First-principles data

1. S₂Se₂SnTi (space group P1): r²SCAN+D3(BJ) DOS within ~0.4 eV of E_F 0.215 states/eV per atom
2. Zr4Nb4Al3Ga (space group Amm2): HSE12s DOS within ~0.4 eV of E_F 0.690 states/eV per atom